Compound; Space group; Case; Functional; Remark; Result
Li2TaNbO6; R-3; -3% biaxial strain in the (0001) plane; MACE-MPA-0 (machine-learned potential); -; "total energy per atom referenced to zero strain 16.35 meV per atom; average of the two in-plane principal stresses (tension taken as positive) -8.218 GPa"
ordered Sr0.5Ca0.5TaO3; P4/mmm; -; SevenNet-l3i5 (machine-learned potential); without LO-TO splitting; highest phonon wavenumber at q = 0 (without LO–TO splitting) 720 cm^-1
ordered CdS0.5Se0.5; P-4m2; +1% uniaxial strain along [100]; PBEsol; -; computed direct gap Eg,dir 0.665 eV
YInN2; Cm; -; PET-OMat-S (machine-learned potential); -; "modulus of rigidity (Hill average) 82.89 GPa; Young's modulus E in the Hill approximation 210.0 GPa; Poisson's ratio (Hill) 0.267; longitudinal wave speed cL in a polycrystal 6.133 km s⁻¹; polycrystalline shear wave velocity 3.460 km s⁻¹; Debye temperature from elastic wave velocities 476.6 K"
ordered Ta0.5Nb0.5Fe2In; R-3m; -1.2% biaxial strain in the (0001) plane; revPBE; -; mean atomic volume 15 Å³ per atom
G-phase Zr6Co7Al16; -; +1% uniaxial strain along [001]; PBEsol; -; mean atomic volume 15 Å³ per atom
TiMo2Co2Si3; Cmcm; at 2 GPa; PBE; -; "lattice constant a 3.501 Å; cell length b 9.924 Å; cell parameter along the c axis 12.13 Å; crystallographic density Dx 6.966 g/cc; average nearest-neighbor distance 2.342 Å; shortest Mo nearest-neighbour distance 2.550 Å"
YScO3 (yttrium orthoscandate); P63/mmc; +3% biaxial strain in the (0001) plane, other dimensions held; PBE; -; me* 1.00 m0
LaYNb2O8; P2; +1.5% biaxial strain in the (100) plane; PBEsol; -; mean atomic volume 13 Å³ per atom
MgPbGe2N4; Cm; -; revTPSS; -; me* 0.56 m0
ordered InTe0.25Se0.5S0.25; R3m; -; MACE-MPA-0+D3(BJ) (machine-learned potential); -; "C44 7.20 GPa; Poisson's ratio (Hill) 0.280"
CuFeSeTe; Pmm2; -0.8% biaxial strain in the (001) plane; rev-vdW-DF2; -; net magnetization 0.0 μ_B/atom
CrNbCSi; R3m; -; LAK; -; "density of electronic states g(E) within roughly 0.2 eV on either side of the Fermi level 0.390 states/eV per atom; average electron speed at the Fermi level 4.902 10⁵ m/s; spin polarization around the Fermi energy -10.92 %; maximum site-projected spin moment 2.111 μ_B"
AgOsCa2O6; Fm-3m; -; PBE; -; "density of electronic states g(E) within roughly 0.2 eV on either side of the Fermi level 0.762 states/eV per atom; spin polarization around the Fermi energy 65.73 %"
YInSe2Cl2; -; sheet; GLLB-SC; -; me* 0.61 m0
SnSi2Ge3; P3m1; +0.5% uniaxial strain along [0001]; r2SCAN; -; computed bandgap energy 0.2 eV